First-principles data

At the G0W0@ωB97X-D3(BJ)//ωB97X-D3(BJ) level, gaseous HfF3(NH3) (name: amminetrifluorohafnium) (remark: not checked against measurements) shows a negative of the energy of occupied level 7 relative to vacuum, counted from the highest, degenerate levels grouped of 18.7 eV, a negative of the energy of occupied level 8 relative to vacuum, counted from the highest, degenerate levels grouped of 29.8 eV, a negative of the energy of occupied level 9 relative to vacuum, counted from the highest, degenerate levels grouped of 34.4 eV and a negative of the energy of occupied level 10 relative to vacuum, counted from the highest, degenerate levels grouped of 35.1 eV.
At the G0W0@ωB97X-D3(BJ)//ωB97X-D3(BJ) level, gaseous Ge(CH2Ph)Cl3 (name: (benzyl)trichlorogermane) shows a negative of the energy of occupied level 7 relative to vacuum, counted from the highest, degenerate levels grouped of 12.7 eV, a negative of the energy of occupied level 8 relative to vacuum, counted from the highest, degenerate levels grouped of 13.8 eV, a negative of the energy of occupied level 9 relative to vacuum, counted from the highest, degenerate levels grouped of 14.0 eV, a negative of the energy of occupied level 10 relative to vacuum, counted from the highest, degenerate levels grouped of 14.6 eV, a negative of the energy of occupied level 11 relative to vacuum, counted from the highest, degenerate levels grouped of 16.0 eV and a negative of the energy of occupied level 12 relative to vacuum, counted from the highest, degenerate levels grouped of 17.3 eV.
At the G0W0@ωB97X-D3(BJ)//ωB97X-D3(BJ) level, gaseous Rh(hfac) (name: (hexafluoroacetylacetonato)rhodium) (remark: not checked against measurements; a ground state's spin is unsure) shows a negative of the energy of occupied level 7 relative to vacuum, counted from the highest, degenerate levels grouped of 10.3 eV, a negative of the energy of occupied level 8 relative to vacuum, counted from the highest, degenerate levels grouped of 10.7 eV, a negative of the energy of occupied level 9 relative to vacuum, counted from the highest, degenerate levels grouped of 11.2 eV, a negative of the energy of occupied level 10 relative to vacuum, counted from the highest, degenerate levels grouped of 11.9 eV, a negative of the energy of occupied level 11 relative to vacuum, counted from the highest, degenerate levels grouped of 12.1 eV and a negative of the energy of occupied level 12 relative to vacuum, counted from the highest, degenerate levels grouped of 12.4 eV.
At the G0W0@ωB97X-D3(BJ)//ωB97X-D3(BJ) level, gaseous OsF6 (name: osmium hexafluoride) (remark: not checked against measurements) shows a negative of the energy of occupied level 7 relative to vacuum, counted from the highest, degenerate levels grouped of 18.6 eV, a negative of the energy of occupied level 8 relative to vacuum, counted from the highest, degenerate levels grouped of 18.8 eV, a negative of the energy of occupied level 9 relative to vacuum, counted from the highest, degenerate levels grouped of 19.2 eV, a negative of the energy of occupied level 10 relative to vacuum, counted from the highest, degenerate levels grouped of 19.7 eV, a negative of the energy of occupied level 11 relative to vacuum, counted from the highest, degenerate levels grouped of 20.0 eV and a negative of the energy of occupied level 12 relative to vacuum, counted from the highest, degenerate levels grouped of 20.3 eV.